Calculated properties

TaPt2SSe5 [Cm], sheet, 2 layers
functional: LDA
average DOS within approximately ±0.2 eV of the Fermi level: 0.445 states/eV per atom

CuAu4Pd3(010) slab [#12], thickness t = 10.0 Å
functional: PBEsol
remark: doubtful
average DOS within approximately ±0.2 eV of the Fermi level: 0.500 states/eV per atom

Ga2SbS4 [#87]
functional: rMS-RPBEl
average DOS within approximately ±0.2 eV of the Fermi level: 0.654 states/eV per atom

Ga5Co2La(100) slab [#71], thickness t = 4.0 Å
functional: BEEF-vdW
average DOS within approximately ±0.2 eV of the Fermi level: 0.719 states/eV per atom

LaRhSiN [P4/nmm], (100) surface, 5.9 Å film
functional: r2SCAN+SOC
average DOS within approximately ±0.2 eV of the Fermi level: 0.594 states/eV per atom

NbRuGe [P-6m2]
functional: HSE06
average DOS within approximately ±0.2 eV of the Fermi level: 0.366 states/eV per atom
Fermi-surface average of v_F: 7.428 10⁵ m/s

Co3Fe4(001) slab [#139], thickness t = 9.8 Å
functional: r2SCAN
average DOS within approximately ±0.2 eV of the Fermi level: 0.723 states/eV per atom
spin polarization ratio near the Fermi energy: -60.01 %
largest local magnetic moment (spin contribution): 3.270 Bohr magnetons

Ag3O4 [P21/c], (010) surface, 4.6 Å film
functional: PBEsol
average DOS within approximately ±0.2 eV of the Fermi level: 0.865 states/eV per atom

L10 FeNi [P4/mmm], (110) surface, 5.2 Å film
functional: r2SCAN
average DOS within approximately ±0.2 eV of the Fermi level: 0.810 states/eV per atom
spin polarization ratio near the Fermi energy: -73.91 %
largest local magnetic moment (spin contribution): 3.165 Bohr magnetons

IrCo, (010) film, about 8 Å thick ({0001} on the underlying hexagonal axes)
functional: PBEsol
average DOS within approximately ±0.2 eV of the Fermi level: 1.403 states/eV per atom
spin polarization ratio near the Fermi energy: -11.86 %
largest local magnetic moment (spin contribution): 1.487 Bohr magnetons

Ru2TaGe [#139]
functional: r2SCAN
average DOS within approximately ±0.2 eV of the Fermi level: 0.349 states/eV per atom
Fermi-surface average of v_F: 5.258 10⁵ m/s

Ru3Pt2Ni [P3m1], (11-20) surface, 5.4 Å film
functional: r2SCAN
average DOS within approximately ±0.2 eV of the Fermi level: 1.507 states/eV per atom

Co2Hf3Si4 [C2/m]
functional: HSE06
average DOS within approximately ±0.2 eV of the Fermi level: 0.345 states/eV per atom

RhFeTa4, film with its surfaces parallel to the (101) planes, ~8 Å thick, outermost Fe replaced by Ru
functional: PBEsol
average DOS within approximately ±0.2 eV of the Fermi level: 1.141 states/eV per atom

Al3ZnTi2(100) slab [#65], thickness t = 5.8 Å
functional: r2SCAN
average DOS within approximately ±0.2 eV of the Fermi level: 0.667 states/eV per atom

Mo2WNb3(010) slab [#8], thickness t = 6.4 Å
functional: HSE06
average DOS within approximately ±0.2 eV of the Fermi level: 0.819 states/eV per atom

NiPd5(10-10) slab [#155], thickness t = 8.1 Å
functional: HSE06
average DOS within approximately ±0.2 eV of the Fermi level: 0.425 states/eV per atom
spin polarization ratio near the Fermi energy: -45.74 %
largest local magnetic moment (spin contribution): 1.585 Bohr magnetons

Al5Ni3PtRu [#99]
functional: HSE12
average DOS within approximately ±0.2 eV of the Fermi level: 0.242 states/eV per atom

Ca2PtAs2, (001) film, about 10 Å thick (on the ordered crystal's own axes), with P for the outermost As
functional: LDA
average DOS within approximately ±0.2 eV of the Fermi level: 0.591 states/eV per atom

Ag2ScY3(110) slab [#123], thickness t = 7.5 Å
functional: HSE03
average DOS within approximately ±0.2 eV of the Fermi level: 1.085 states/eV per atom

Mo2CrCN2(11-20) slab [#187], thickness t = 7.0 Å
functional: r2SCAN+rVV10
average DOS within approximately ±0.2 eV of the Fermi level: 0.454 states/eV per atom

PdIrLa2 [#225]
functional: r2SCAN-L
average DOS within approximately ±0.2 eV of the Fermi level: 0.615 states/eV per atom
Fermi-surface average of v_F: 5.430 10⁵ m/s

vanadium(111) slab [#229], thickness t = 3.4 Å
functional: LDA
average DOS within approximately ±0.2 eV of the Fermi level: 1.395 states/eV per atom

Al2MnGe [#63]
functional: LDA
average DOS within approximately ±0.2 eV of the Fermi level: 0.534 states/eV per atom
largest local magnetic moment (spin contribution): 0.000 Bohr magnetons
spin polarization ratio near the Fermi energy: -42.65 %

Rh4TiMg3 [#166]
functional: HSE06
average DOS within approximately ±0.2 eV of the Fermi level: 0.327 states/eV per atom

WVTaSi6(010) slab [#42], thickness t = 15.8 Å
functional: r2SCAN
average DOS within approximately ±0.2 eV of the Fermi level: 0.421 states/eV per atom

Ca3Mg2Al [P4/mmm], (110) surface, 10.8 Å film
functional: r2SCAN
average DOS within approximately ±0.2 eV of the Fermi level: 0.765 states/eV per atom

AuPt4(100) slab [#87], thickness t = 9.4 Å
functional: r2SCAN+SOC
average DOS within approximately ±0.2 eV of the Fermi level: 1.367 states/eV per atom

Cu9NiPt2(0001) slab [#164], thickness t = 12.5 Å
functional: LDA
average DOS within approximately ±0.2 eV of the Fermi level: 0.434 states/eV per atom

VNa3Br6(100) slab [#5], thickness t = 10.1 Å
functional: PBEsol
average DOS within approximately ±0.2 eV of the Fermi level: 0.672 states/eV per atom
spin polarization ratio near the Fermi energy: 100 %
largest local magnetic moment (spin contribution): 2.146 Bohr magnetons

In5Hf2, film with its surfaces parallel to the (100) planes, ~10 Å thick, outermost In replaced by Zn
functional: PBEsol
average DOS within approximately ±0.2 eV of the Fermi level: 0.760 states/eV per atom

Ni3V, film with its surfaces parallel to the (10-10) planes, ~8 Å thick, outermost Ni replaced by Pd
functional: BEEF-vdW
average DOS within approximately ±0.2 eV of the Fermi level: 0.783 states/eV per atom